DFT results

CrBiTe2 (R-3m), at 4.5 GPa by PET-OMat-S (machine-learned potential) -> mean atomic volume 27.1 A^3/atom
PdPb (Cmcm) by AM05 -> incompressibility 91 GPa
YInS3 (Cmc21) by rev-vdW-DF2 -> mean atomic volume 25.8 A^3/atom
Cd2HgS3 (P3m1) by Stillinger-Weber (force field) -> mean atomic volume 24.9 A^3/atom